Computed values

ZnMn2O4 (I41/amd) / RPBE / unit-cell edge length a: 5.775 Å / c-axis lattice parameter: 9.697 Å [experiment: a = 8.087 Å (spinel, face-centred spinel cell)]
full-Heusler SnTiRu₂ / HSE06+D3 / calculated direct band gap: 0.73 eV